We ran LDA+SOC on a neutral W vacancy (site 1 of 3) in Se₈VW₃ (space group Pmm2) (24-site supercell) and found that its density of electronic states g(E) within roughly 0.4 eV on either side of the Fermi level is 0.384 states/eV per atom.